First-principles data

Compound & Space group & System & Theory & Remark & Result \\
\hline
V3Co & Pm-3n & Ga substituting for Co, 12.5% Ga & DFT-PBEsol & - & density of states N(E) averaged over approximately EF ± 0.4 eV 1.046 states/eV per atom \\
AlB2-type VB2 & #191 & C-on-B substitution, substitution level 1/16 & DFT (r2SCAN) & - & density of states N(E) averaged over approximately EF ± 0.4 eV 0.409 states/eV per atom \\
C1 Ge1 Si2 & #160 & - & GFN1-xTB (tight binding) & - & density of states N(E) averaged over approximately EF ± 0.4 eV 0.139 states/eV per atom \\
rocksalt ZrN & #225 & - & WC & - & density of states N(E) averaged over approximately EF ± 0.4 eV 0.337 states/eV per atom \\
Ag1 Cu1 In4 & #97 & - & DFT (r2SCAN) & - & density of states N(E) averaged over approximately EF ± 0.4 eV 0.354 states/eV per atom \\
SrLaCuO4 & I4mm & neutral La vacancy, 35-atom cell & r²SCAN+D4 & - & density of states N(E) averaged over approximately EF ± 0.4 eV 0.228 states/eV per atom \\
Au1 Pt1 & #166 & neutral Au on the Pt site, cell size N_atoms = 32 & DFT (r2SCAN) & - & density of states N(E) averaged over approximately EF ± 0.4 eV 0.551 states/eV per atom \\
Al4 Cu3 Ni1 & #47 & neutral Cu-site vacancy (8-fold site), cell size N_atoms = 32 & DFT (r2SCAN) & - & density of states N(E) averaged over approximately EF ± 0.4 eV 0.194 states/eV per atom \\
Bi4 Hf1 Sb2 Sr1 & #115 & - & DFT-PBEsol & - & density of states N(E) averaged over approximately EF ± 0.4 eV 0.601 states/eV per atom \\
Cs2 Cu1 F6 & #225 & - & DFT-PBE & doubtful & density of states N(E) averaged over approximately EF ± 0.4 eV 0.330 states/eV per atom; spin polarization around the Fermi energy 87.32 % \\
Fe3Co4 & I4mm & Pd substituting for Co (site 3 of 4), 25% Pd & DFT (r2SCAN) & - & density of states N(E) averaged over approximately EF ± 0.4 eV 0.665 states/eV per atom; spin polarization around the Fermi energy -63.52 %; total spin moment per cell 14.52 μ_B; max. atomic spin moment ms 2.998 μ_B \\
Co6 Ta1 Ti1 & #123 & neutral interstitial H atom, cell size N_atoms = 32 & DFT-PBE & - & density of states N(E) averaged over approximately EF ± 0.4 eV 1.015 states/eV per atom \\
B2 AuZn & Pm-3m & - & DFT (r2SCAN) & - & density of states N(E) averaged over approximately EF ± 0.4 eV 0.220 states/eV per atom \\
Y3TlP4 & Pm-3m & neutral P vacancy (next to 6 Y), 32-atom cell & DFT (LDA) & - & density of states N(E) averaged over approximately EF ± 0.4 eV 0.341 states/eV per atom \\
rock-salt TiN & Fm-3m & S substituting for N, 1 in 16 & DFT-PBE & - & density of states N(E) averaged over approximately EF ± 0.4 eV 0.435 states/eV per atom \\
Al10 Mo1 Nb1 & #148 & neutral Mo on the Nb site, cell size N_atoms = 48 & DFT-PBE & - & density of states N(E) averaged over approximately EF ± 0.4 eV 0.228 states/eV per atom \\